Calculated properties

At the HSE06 hybrid DFT level, cubic Cu4OS [P-43m] (uniaxially strained by +1% along [111]) shows a calculated Eg^dir of 2.389 eV. At the TASK level, cubic HfPtSi [F-43m] (using the TiPtSi cell parameters) shows a calculated Eg^dir of 2.917 eV.